r2SCAN+rVV10 predicts that actinium oxychloride (AcOCl) (#129) has a minimum optical vibrational frequency of 97 cm-1, a highest phonon frequency at Γ with the non-analytical term correction of 518 cm-1, a total hyperbolic bandwidth of 294 cm-1 and a lowest IR-active phonon frequency of 118 cm-1.
r2SCAN+rVV10 predicts that BaC4O4 (C2/m) has a minimum optical vibrational frequency of 114 cm-1, a highest phonon frequency at Γ with the non-analytical term correction of 1818 cm-1, a total hyperbolic bandwidth of 326 cm-1 and a lowest IR-active phonon frequency of 114 cm-1.
r2SCAN+rVV10 gives Ba4PdTe3 (#229) a minimum optical vibrational frequency of -27 cm-1 and a highest phonon frequency at Γ with the non-analytical term correction of 127 cm-1.
r²SCAN predicts that Na2Au8InAl7 (P1) has a minimum optical vibrational frequency of 36 cm-1, a highest zone-centre vibrational wavenumber excluding the longitudinal-optical (LO) shift of 378 cm-1 and a vibrational frequency of sodium moving in phase with its own copies of 80 cm-1.
r2SCAN+rVV10 gives La5As2O10(N3) (#12) a minimum optical vibrational frequency of 83 cm-1, a highest phonon frequency at Γ with the non-analytical term correction of 2191 cm-1, a total hyperbolic bandwidth of 526 cm-1 and a lowest IR-active phonon frequency of 101 cm-1.
r2SCAN+rVV10 gives Li3TlCl6 (#12) a minimum optical vibrational frequency of 68 cm-1, a highest phonon frequency at Γ with the non-analytical term correction of 361 cm-1, a total hyperbolic bandwidth of 138 cm-1 and a lowest IR-active phonon frequency of 68 cm-1.
r2SCAN+rVV10 gives tantalum oxytrifluoride (TaOF3) (#63) a minimum optical vibrational frequency of 83 cm-1, a highest phonon frequency at Γ with the non-analytical term correction of 1054 cm-1 and a total hyperbolic bandwidth of 687 cm-1.
r2SCAN+rVV10 predicts that Ca2LuBiO6 (#148) has a minimum optical vibrational frequency of 123 cm-1, a highest phonon frequency at Γ with the non-analytical term correction of 672 cm-1 and a total hyperbolic bandwidth of 248 cm-1.
r²SCAN predicts that LaNi5Sb3 (Cmcm) has a minimum optical vibrational frequency of 33 cm-1, a highest zone-centre vibrational wavenumber excluding the longitudinal-optical (LO) shift of 275 cm-1 and a vibrational frequency of lanthanum moving in phase with its own copies of 80 cm-1.
r2SCAN+rVV10 gives Cs2RbBiCl6 (#148) a minimum optical vibrational frequency of 30 cm-1 and a highest vibrational frequency of 266 cm-1.
r²SCAN gives γ-zirconium monohydride a minimum optical vibrational frequency of 150 cm-1, a highest zone-centre vibrational wavenumber excluding the longitudinal-optical (LO) shift of 1316 cm-1 and a local-mode frequency of hydrogen with the rest of the lattice clamped of 1230 cm-1.
r2SCAN+rVV10 gives orthorhombic lead bromide a minimum optical vibrational frequency of 21 cm-1 and a highest phonon frequency at Γ with the non-analytical term correction of 151 cm-1.
r2SCAN+rVV10 gives bismuth selenoiodide (BiSeI) (#62) a minimum optical vibrational frequency of 18 cm-1 and a highest phonon frequency at Γ with the non-analytical term correction of 181 cm-1.
r2SCAN+rVV10 gives Pb3Te2Se (#164) a minimum optical vibrational frequency of 36 cm-1 and a highest phonon frequency at Γ with the non-analytical term correction of 138 cm-1.
r2SCAN+rVV10 gives K3BC2N2 (#44) a minimum optical vibrational frequency of 68 cm-1, a highest phonon frequency at Γ with the non-analytical term correction of 1944 cm-1, a total hyperbolic bandwidth of 286 cm-1 and a lowest IR-active phonon frequency of 85 cm-1.
r2SCAN+rVV10 predicts that AcOI (P4/nmm) has a minimum optical vibrational frequency of 68 cm-1, a highest phonon frequency at Γ with the non-analytical term correction of 498 cm-1, a total hyperbolic bandwidth of 205 cm-1 and a lowest IR-active phonon frequency of 74 cm-1.
r2SCAN+rVV10 gives SrS4O13 (C2/c) a minimum optical vibrational frequency of 14 cm-1, a highest phonon frequency at Γ with the non-analytical term correction of 1439 cm-1, a total hyperbolic bandwidth of 466 cm-1 and a lowest IR-active phonon frequency of 131 cm-1.
r2SCAN+rVV10 gives Ba2NCl (#166) a minimum optical vibrational frequency of 68 cm-1, a highest phonon frequency at Γ with the non-analytical term correction of 421 cm-1 and a total hyperbolic bandwidth of 243 cm-1.
r2SCAN+rVV10 predicts that Rb2PtSe2 (#71) has a minimum optical vibrational frequency of 52 cm-1, a highest phonon frequency at Γ with the non-analytical term correction of 230 cm-1 and a total hyperbolic bandwidth of 65 cm-1.
r2SCAN+rVV10 gives strontium metavanadate (SrV2O6) (#12) a minimum optical vibrational frequency of 80 cm-1, a highest phonon frequency at Γ with the non-analytical term correction of 1045 cm-1 and a total hyperbolic bandwidth of 654 cm-1.
r2SCAN+rVV10 predicts that Rb2ThF6 (#189) has a minimum optical vibrational frequency of 56 cm-1, a highest phonon frequency at Γ with the non-analytical term correction of 447 cm-1 and a total hyperbolic bandwidth of 171 cm-1.
r2SCAN+rVV10 predicts that NaAl(CN2)2 (C2/m) has a minimum optical vibrational frequency of 181 cm-1, a highest phonon frequency at Γ with the non-analytical term correction of 2297 cm-1 and a total hyperbolic bandwidth of 477 cm-1.
r2SCAN+rVV10 gives RbInTe2 (#140) a minimum optical vibrational frequency of 49 cm-1, a highest phonon frequency at Γ with the non-analytical term correction of 188 cm-1 and a vibrational frequency of rubidium moving in phase with its own copies of 75 cm-1.
r2SCAN+rVV10 gives K2BC3N3 (#43) a minimum optical vibrational frequency of 58 cm-1, a highest phonon frequency at Γ with the non-analytical term correction of 2159 cm-1, a total hyperbolic bandwidth of 169 cm-1 and a lowest IR-active phonon frequency of 91 cm-1.
r2SCAN+rVV10 predicts that TaWO5(ClO2) (#2) has a minimum optical vibrational frequency of 34 cm-1, a highest phonon frequency at Γ with the non-analytical term correction of 1010 cm-1, a total hyperbolic bandwidth of 780 cm-1 and a lowest IR-active phonon frequency of 48 cm-1.
r2SCAN+rVV10 predicts that BBO (BaB2O4) (#5) has a minimum optical vibrational frequency of 80 cm-1, a highest phonon frequency at Γ with the non-analytical term correction of 1565 cm-1 and a total hyperbolic bandwidth of 544 cm-1.
r2SCAN+rVV10 gives Mo2O6·H2O (#146) a minimum optical vibrational frequency of 33 cm-1 and a highest phonon frequency at Γ with the non-analytical term correction of 3501 cm-1.
r2SCAN+rVV10 predicts that Ba2ReO5(CN) (#99) has a minimum optical vibrational frequency of -155 cm-1 and a highest phonon frequency at Γ with the non-analytical term correction of 2075 cm-1.
r2SCAN+rVV10 gives Ba2SeCl2 (#115) a minimum optical vibrational frequency of 32 cm-1 and a highest vibrational frequency of 213 cm-1.
r2SCAN+rVV10 gives KVF6 (R-3) a minimum optical vibrational frequency of 79 cm-1, a highest phonon frequency at Γ with the non-analytical term correction of 763 cm-1 and a vibrational frequency of potassium moving in phase with its own copies of 124 cm-1.
r²SCAN gives YPd3B2 (P6/mmm) a minimum optical vibrational frequency of -35 cm-1 and a highest zone-centre vibrational wavenumber excluding the longitudinal-optical (LO) shift of 528 cm-1.
r2SCAN+rVV10 gives BeSn2F6 (#5) a minimum optical vibrational frequency of 72 cm-1, a highest phonon frequency at Γ with the non-analytical term correction of 890 cm-1 and a total hyperbolic bandwidth of 441 cm-1.